Computed values

r2SCAN gives MgCdZnO<sub>3</sub> [P3m1, no. 156] (+1% isotropic strain within the (0001) plane) a volume of 13.3 Å^3/atom.
PBE gives Li<sub>4</sub>AgF<sub>5</sub> [R-3m, no. 166] a volume of 9.6 Å^3/atom.
MACE-MPA-0 (machine-learned potential) predicts that Ca<sub>2</sub>TiSiO<sub>6</sub> [P4/mmm, no. 123] has a second-order elastic constant C<sub>44</sub> of 131.9 GPa.
In the lab, unstrained Mn3O4 (hausmannite, I41/amd) shows a = 5.76, c = 9.41 Å and a density of 4.8 g/cm³. PBEsol gives alpha-Mn<sub>3</sub>O<sub>4</sub> (+1% isotropic strain within the (100) plane) (remark: not the ground state) a c lattice constant of 9.453 Å, a volumetric mass density of 4.839 g/cm³, a mean NN distance of 1.944 Å, a shortest center-to-vertex distance in the O coordination polyhedron of 1.929 Å, a longest O–neighbour distance in the first coordination sphere of 2.017 Å and an ε<sub>⊥</sub> (normal to the (100) plane) of -0.668 %.
r2SCAN+rVV10 predicts that an isolated sheet of VOCl has a VBM depth below vacuum of 5.78 eV.
PBE predicts that Pb2AlTaO6 [P4/mmm] (+1% biaxial strain in the (001) plane) has a volume of 12.7 Å^3/atom.
PBE+D3(BJ) gives SiC<sub>3</sub> [Pmm2, no. 25] a volume of 10.9 Å^3/atom.
PBE predicts that Ga4Se3Te3 [Pm] (remark: doubtful: it includes the strain energy of another functional's geometry) has a formation energy per atom of -0.42 eV/atom.